AlCrMnW (#216); MACE-MPA-0 (machine-learned potential); incompressibility: 209 GPa
MoB₃ (molybdenum triboride) (#166); PET-OMAD-S (machine-learned potential); incompressibility: 258 GPa
Sc4HfZrIn2 (I4/mmm); MACE-MPA-0 (machine-learned potential); incompressibility: 75 GPa
La3AuIn2 (P4/mmm); GGA-PBEsol; incompressibility: 58 GPa
Mo6RuNi (Pm-3); GGA-PBEsol; incompressibility: 280 GPa
SrLaAg2P2 (P-3m1); GGA-PBEsol; incompressibility: 76 GPa
Pb₆S₂Te₃Se (#8); PET-OMat-S (machine-learned potential); incompressibility: 33 GPa
Pr₂CaS₃ (#164); PET-OMat-S (machine-learned potential); incompressibility: 69 GPa
AlCuCoW (#99); GGA-PBEsol; incompressibility: 217 GPa
WZrSeTe₃ (#156); rVV10; incompressibility: 37 GPa
LaSrBa₁₀ (#139); MACE-MPA-0 (machine-learned potential); incompressibility: 13 GPa
Mg₂CaNP (#123); PET-OMat-S+D3(BJ) (machine-learned potential); incompressibility: 87 GPa
MnMo₃ (#65); GGA-PBEsol; incompressibility: 261 GPa
SnIn₂O₅ (#63); PET-OMAD-S (machine-learned potential); incompressibility: 146 GPa
SnGeTe (P4/nmm); AM05; incompressibility: 44 GPa
In₃Sc₂LaN₆ (#156); GGA-PBEsol; incompressibility: 174 GPa